Calculations on MoBa3O6 (space group C2/m, #12) ((001) in-plane biaxial strain of +1.5%) with DFT-PBEsol (remark: without LO-TO splitting) yield a highest-frequency Γ mode without LO–TO splitting of 742 cm^-1. With SCAN, we obtain for TaTiSi (space group P4/nmm, #129) an electronic density of states near the Fermi level (within about 0.2 eV) of 0.533 states/eV per atom. Calculations on MgNiO2 (space group I41/amd) (+2% biaxial strain in the (001) plane, other dimensions held) with MACE-MPA-0 (machine-learned potential) (remark: not the ground state) yield a frequency of the lowest Γ-point optical mode (negative values denote imaginary frequencies) of 169.8 cm^-1. Calculations on GaInZrSc (space group P4mm, #99) with TPSS yield a formation energy from the elements of -0.51 eV per atom. With MACE-MPA-0 (machine-learned potential), we obtain for ordered AgSi0.5Sn0.5 (space group P4/mmm, #123) a formation energy from the elements of 0.25 eV per atom. With SevenNet-l3i5+D3(BJ) (machine-learned potential), we obtain for α-As2Te3 (uniaxial strain ∥ [001]: -1.5%) a frequency of the lowest Γ-point optical mode (negative values denote imaginary frequencies) of 36.26 cm^-1. With HISS, we obtain for ordered MgSe0.25Te0.75 (space group R3m, #160) a calculated electronic band gap of 3.20 eV. Calculations on Au5Pd3Pt4 (space group Cm, #8) with DFT-PBEsol yield an isotropic aggregate VS of 1.669 km s⁻¹ and a θD from the mean sound velocity of 224.6 K.